orthorhombic AuZr2B2 [Cmmm], Hf substituting for Zr (Hf_Zr), substitution level 1/12 by r2SCAN+D3(BJ)-ATM => substitution energy E_sub 0.07 eV
rhombohedral IrCa4O6 [R-3c], Hf substituting for Ca (Hf_Ca) (6-fold site), substitution level 1/16 by MACE-MPA-0 (machine-learned potential) => substitution energy E_sub -2.43 eV
In4GaAlN6 [R3], Ge substituting for In (site 2 of 2), 1 in 8 by PET-OMat-S (machine-learned potential) => substitution energy E_sub 0.54 eV
hexagonal Rh6BSn4 [P6_3/mmc], Ga substituting for B (Ga_B), substitution level 1/4 by DFT (PBEsol) => substitution energy E_sub 2.00 eV
orthorhombic PdPtTi [Pnma], Zr substituting for Ti (Zr_Ti), substitution level 1/8 by OFR2 (remark: doubtful: it includes the strain energy of another functional's geometry) => substitution energy E_sub -0.18 eV
La2SiO5 [P21/c], Lu substituting for La (8-fold site), 1 in 8 by HSE06 hybrid DFT => substitution energy E_sub 0.62 eV
cubic TiSrO3 [Pm-3m], Si substituting for Ti (Si_Ti), substitution level 1/8 by DFT (PBEsol) => substitution energy E_sub 1.63 eV
zircon-type HfSiO4, Cu substituting for Hf (Cu_Hf), substitution level 1/8 by HSE06 hybrid DFT (remark: doubtful: it includes the strain energy of another functional's geometry) => substitution energy E_sub 14.67 eV
cubic Au12Ge [Im-3], Ga substituting for Au (Ga_Au), substitution level 1/24 by HSE06 hybrid DFT (remark: doubtful) => substitution energy E_sub -0.75 eV
tetragonal CdAs2 [I4_122], Sc substituting for Cd (Sc_Cd), substitution level 1/8 by MACE-MPA-0 (machine-learned potential) => substitution energy E_sub -1.17 eV
MoSTe [P3m1], P substituting for S (site 1 of 3), 1 in 12 by PET-OMAD-S+D3(BJ) (machine-learned potential) => substitution energy E_sub 1.18 eV
tetragonal ZnPd5Ti4 [P4/mmm], Au substituting for Pd (Au_Pd) (site 3 of 3), substitution level 1/20 by optPBE-vdW (remark: doubtful: it includes the strain energy of another functional's geometry) => substitution energy E_sub 0.45 eV
triclinic BiBr [P-1], Ge substituting for Bi (Ge_Bi) (site 3 of 4), substitution level 1/16 by r2SCAN+D3(BJ) => substitution energy E_sub 1.17 eV
orthorhombic Cu2CaO3 [Pmmn], Sc substituting for Ca (Sc_Ca), substitution level 1/8 by MACE-MPA-0 (machine-learned potential) => substitution energy E_sub -1.68 eV
Zn2STe [R3m], As substituting for S (site 1 of 2), 1 in 8 by MACE-MPA-0 (machine-learned potential) => substitution energy E_sub 1.27 eV
In3Te4 [R-3m], Pb substituting for In (site 1 of 2), 1 in 12 by TM (remark: doubtful: it includes the strain energy of another functional's geometry) => substitution energy E_sub 0.14 eV
RuAl2 [Fddd], Mg substituting for Al, 1 in 16 by rev-vdW-DF2 (remark: doubtful: it includes the strain energy of another functional's geometry) => substitution energy E_sub 1.43 eV
tetragonal Al2AgLiS4 [I-4], As substituting for S (As_S), substitution level 1/16 by PET-OMat-S (machine-learned potential) => substitution energy E_sub 2.49 eV
GaVO4 [Cmcm], Nb substituting for V, 1 in 6 by HSE06 hybrid DFT => substitution energy E_sub -0.43 eV
rhombohedral ZnGaInO4 [R3m], B substituting for Ga (B_Ga), substitution level 1/4 by r2SCAN+D3(BJ)-ATM => substitution energy E_sub 1.39 eV
TaMn3 [P3m1], Mo substituting for Ta (next to 13 Mn and 3 Ta), 1 in 9 by SevenNet-0 (machine-learned potential) (remark: not the ground state) => substitution energy E_sub 0.07 eV
kesterite Cu2ZnGeS4 [I-4], P substituting for Zn, 1 in 5 by MACE-MPA-0 (machine-learned potential) => substitution energy E_sub 3.28 eV
ZrFeZn4 [F-43m], Ni substituting for Fe, 1 in 4 by PET-OMat-S (machine-learned potential) => substitution energy E_sub 0.09 eV
monoclinic EuKSiS4 [P2_1/m], Sb substituting for Si (Sb_Si), substitution level 1/4 by HSE06 hybrid DFT (remark: doubtful: it includes the strain energy of another functional's geometry) => substitution energy E_sub 1.34 eV
rhombohedral ordered InTe0.5Se0.5 [R-3m], Cl substituting for Se (Cl_Se), substitution level 1/7 by DFT (PBEsol) => substitution energy E_sub -0.18 eV
orthorhombic Al2InBP4 [Amm2], Be substituting for B (Be_B), substitution level 1/4 by HSE06 hybrid DFT (remark: doubtful: it includes the strain energy of another functional's geometry) => substitution energy E_sub -1.00 eV
cubic SnBaO3, Se substituting for Sn (Se_Sn), substitution level 1/8 by GAM (remark: doubtful: it includes the strain energy of another functional's geometry) => substitution energy E_sub 3.63 eV
pyrochlore In2Si2O7, Ge substituting for O (Ge_O) (4-fold site), substitution level 1/28 by DFT (PBEsol) => substitution energy E_sub 8.15 eV
Nb3Si2 [P4/mbm], Pb substituting for Si, 1 in 12 by HSE06 hybrid DFT => substitution energy E_sub 3.62 eV
NiAs-type TiS, Ta substituting for Ti (Ta_Ti), substitution level 1/18 by r2SCAN+SOC => substitution energy E_sub 1.43 eV
monoclinic ordered In0.2Ga0.2Al0.6N [Cm], O substituting for N (O_N) (next to 2 Al, 1 Ga and 1 In), substitution level 1/15 by r2SCAN meta-GGA => substitution energy E_sub -1.02 eV
normal spinel Al2MgO4, Bi substituting for Mg (Bi_Mg), substitution level 1/8 by SevenNet-l3i5 (machine-learned potential) => substitution energy E_sub 7.35 eV